DFT results

- LaTiTaO6 [Pna21], -2.25% biaxial strain in the (001) plane: TPSS theoretical band gap 3.30 eV
- monoclinic As1 Ba1 Cl1 Mn1 [Cm, monoclinic], +2.4% (001) biaxial strain: LDA largest spin moment on one atom 3.919 μB
- rhombohedral Li1 S2 Sb1 [R-3m, rhombohedral], -1% uniaxial deformation along [11-20]: PBEsol+D3 volume 19.5 Å³/atom
- CsRbTeI6 [F-43m], +1.5% uniaxial strain along [001]: HSE06 theoretical smallest direct gap 2.187 eV
- rhombohedral Ag1 Li3 Se2 [R-3m, rhombohedral]: PBE+SOC (remark: doubtful) hole mass (harmonic mean over directions) 0.743 m_e
- Y2S2Te [I41md]: PBE theoretical smallest direct gap 1.892 eV
- tetragonal Ag1 Cu1 In2 Pt4 [P4/mmm, tetragonal], -3% uniaxial deformation along [110]: MACE-MPA-0 (machine-learned potential) volume 16.3 Å³/atom
- SnSSe, sheet: rev-vdW-DF2 (remark: without LO-TO splitting) top optical phonon 311 cm-1